| Crystal | Symmetry | System | Method | Remark | Result |
|---|---|---|---|---|---|
| LiCuIn2Te4 | No. 82 | - | r²SCAN | - | computed Kane energy at the minimum direct band gap 7.86 eV |
| InGa2AlO6 | No. 15 | - | r2SCAN with independent particles and HSE06's gap, where absorption reaches 1 per μm | by direct transitions alone, 0.15 eV above the indirect gap | absorption onset (α = 1 μm⁻¹) 3.99 eV |
| W5Mo7 | No. 10 | - | r²SCAN | - | magnetic moment 0.00 μB/atom |
| Mn3C | Pnma | - | r²SCAN | - | shear modulus of elasticity 87 GPa; Young's modulus of elasticity 209 GPa |
| Bi2MgSnO6 | No. 14 | - | r2SCAN+rVV10 | - | atomic volume 12.6 Å³ per atom |
| TlSbP2Se6 | P21 | - | HSE06, with r2SCAN's spin-orbit correction | - | computed band gap energy Eg of the photodiode material 1.97 eV |
| InSbS4 | No. 10 | gap: HSE06, wavelength: 589, thickness: 500 | r2SCAN with independent particles and HSE06's gap | - | variation of the optical absorption onset with polarisation 0.28 eV; α at λ = 589 nm 4.41 per μm; photovoltaic efficiency limit for an absorber thickness of 500 nm 16.4 %; IPA optical dielectric constant 6.81 |
| ZrNbN | No. 129 | - | r²SCAN | - | magnetic moment 0.00 μB/atom |
| Hf3Ga3C | Fd-3m | - | r²SCAN | - | ρ_calc 11.11 g/cm³; energy relative to competing phases 135 meV/atom; atomization energy per atom 5.61 eV per atom; DOS at the Fermi level 0.40 per eV per atom |
| (10-1)-oriented Sr3Ge2O7 surface | No. 14 | - | r2SCAN+rVV10 | - | surface energy σ 0.96 J/m2 |
| SrMg3SiN4 | No. 88 | - | r2SCANh, of the electrons alone, at long wavelengths | - | birefringence Δn 0.055; refractive index 2.114 |
| AgCd2InSe4 | No. 31 | - | r2SCAN+rVV10 | - | shear modulus of elasticity 13 GPa; Young's modulus of elasticity 36 GPa |
| Zr2CN | No. 166 | - | r²SCAN | - | lowest Drude plasma frequency in any crystal direction 5.95 eV; largest principal plasma frequency 6.25 eV; r.m.s. velocity on the Fermi surface 8.29 10⁵ m/s; bulk resistivity times mean free path, ρ0λ 11.4 10⁻¹⁶ Ω m²; resistivity–mean free path product along the most favorable axis 10.7 10⁻¹⁶ Ω m²; resistivity scaling figure of merit ρ0 × λ (worst axis) 11.8 10⁻¹⁶ Ω m² |
| Mg4CdS5 | No. 119 | - | r²SCAN | - | static εr 6.7 |
| MgNiSi2O6 | C2/c | - | r2SCAN+U | - | shear modulus of elasticity 83 GPa; Young's modulus of elasticity 206 GPa |
| Y4ZrSi3 | P-31m | (2-1-12) surface | r²SCAN | - | E_vac − EF 3.27 eV |